DFT results

Q: What does r2SCAN+rVV10 give for hydroxylated α-Al₂O₃(0001) with 15.3 bridging OH/nm², after substitution of 5.1 OH/nm² by Br (1.37 nm² surface cell) (remark: a rebuilt layer, which a real surface needn't reach; from a provisional projection)?
A: The average Br–Al ICOHP of added Br bonded to 1 Al is -6.16 eV and the average covalent bond order ICOBI between Br and Al for newly added Br bonded to 1 Al is 0.82.

Q: What does r2SCAN+rVV10 give for Al(110) + 8.9 Br/nm² (adsorbed on the bare surface) (0.90 nm² surface cell) (remark: a rebuilt layer, which a real surface needn't reach; from a provisional projection)?
A: The average Br–Al ICOHP of added Br bonded to 1 Al is -6.51 eV and the average covalent bond order ICOBI between Br and Al for newly added Br bonded to 1 Al is 0.92.

Q: What does r2SCAN+rVV10 give for the clean (10-10) surface of AlN following HBr adsorption to a coverage of 4.3 molecules/nm² (0.93 nm² surface cell) (remark: from a provisional projection)?
A: The average Br–Al ICOHP of added Br bonded to 1 Al is -6.53 eV and the average covalent bond order ICOBI between Br and Al for newly added Br bonded to 1 Al is 0.84.

Q: What does r2SCAN+rVV10 give for RuAl(110) slab, initially bare, with Br surface coverage of 16.0 atoms per square nanometre (1.00 nm² surface cell) (remark: a rebuilt layer, which a real surface needn't reach; from a provisional projection; r2SCAN+rVV10's magnetism here may be an artefact)?
A: The average Br–Al ICOHP of added Br bonded to 1 Al is -6.46 eV and the average covalent bond order ICOBI between Br and Al for newly added Br bonded to 1 Al is 0.91.